With r2SCAN, we obtain for Zr$_3$As$_2$P (space group Immm, orthorhombic) a mean Bader effective charge Q$_B$ of Zr of 1.70 e, a mean Bader effective charge Q$_B$ of As of -1.61 e and a mean Bader effective charge Q$_B$ of P of -1.88 e.